Computed values

Task: estimate the HSE03 result for a sheet of AgSeO3 in P21/m (2 layers).
Answer: computed band gap 0.0 eV

Q: What does sX-LDA give for IrPTe(010) in Pmn2₁ (slab thickness = 4.9 Å)?
A: The computed band gap is 0.0 eV.

Q: What does HSE12s give for HfS₃SeSn(110) in Imm2 (slab thickness = 10.4 Å)?
A: The computed band gap is 1.7 eV.

Q: What does DFT-PBEsol give for BPtV in Cmcm?
A: The computed band gap is 0.0 eV.

Task: estimate the hybrid DFT (HSE06) result for Cd₃SSe₄Zn₂(112̄0) in R3m (slab thickness = 8.3 Å).
Answer: computed band gap 2.5 eV

Task: estimate the DFT-PBEsol result for a slab cut parallel to the (100) plane of CoGaPtTi (approx. thickness 10 Å, Al instead of the outermost Ga).
Answer: computed band gap 0.0 eV

Task: estimate the hybrid DFT (HSE06) result for HfOTi₂(100) in Cmmm (slab thickness = 6.9 Å).
Answer: computed band gap 0.0 eV

Task: estimate the hybrid DFT (HSE06) result for Ge₂LaNi(010) in Pnma (slab thickness = 10.5 Å).
Answer: computed band gap 0.0 eV

Q: What does hybrid DFT (HSE06) give for the (100) surface of Sc6CN2 in C2/m (6.9 Å film)?
A: The computed band gap is 0.0 eV.

Q: What does hybrid DFT (HSE06) give for NbRh₈(001) in I4/mmm (slab thickness = 3.8 Å)?
A: The computed band gap is 0.0 eV.

Q: What does DFT-PBEsol give for Mo3WCr2Pd2N2 in Fmmm?
A: The computed band gap is 0.0 eV.

Q: What does hybrid DFT (HSE06) give for a slab cut parallel to the (100) plane of Pd₂Pt₂Sn (~9 Å slab cut parallel to {100} of the tetragonal parent structure, with Ni occupying the outermost Pd sites)?
A: The computed band gap is 0.0 eV.

Q: What does DFT (LDA) give for BiGaIr₂Nb₂ in I4̄2d?
A: The computed band gap is 0.4 eV.

Task: estimate the hybrid DFT (HSE06) result for PtRhScY(110) in P4mm (slab thickness = 7.0 Å).
Answer: computed band gap 0.0 eV

Task: estimate the hybrid DFT (HSE06) result for Pd₈Te(110) in I4/mmm (slab thickness = 11.7 Å).
Answer: computed band gap 0.0 eV

Task: estimate the DFT (r2SCAN) result for CeCu₂Mg(101̄0) in P6₃/mmc (slab thickness = 3.9 Å).
Answer: computed band gap 0.0 eV

Q: What does HSE06+D3 give for AgGaP₂S₆ in C2?
A: The computed band gap is 2.2 eV.

Q: What does hybrid DFT (HSE06) give for a slab cut parallel to the (010) plane of BaPZn (~12 Å thick, indexed on the ordered crystal's axes, outermost Zn replaced by Cd)?
A: The computed band gap is 0.6 eV.

Q: What does HSE12s give for CGeSiSn(010) in Pmm2 (slab thickness = 13.2 Å)?
A: The computed band gap is 0.0 eV.

Q: What does BLYP give for AuBr₂Cu₂I₂ in Cmm2?
A: The computed band gap is 0.0 eV.

Q: What does HSE12s give for PdSeTe(010) in P2₁/m (slab thickness = 5.9 Å)?
A: The computed band gap is 0.0 eV.

Q: What does hybrid DFT (HSE06) give for BaIn₅Rh₂(010) in Immm (slab thickness = 7.8 Å)?
A: The computed band gap is 0.0 eV.

Q: What does WC give for Sc2RuCo in Fm-3m?
A: The computed band gap is 0.0 eV.

Task: estimate the BLYP result for HfMoN₂ in Pnma.
Answer: computed band gap 0.0 eV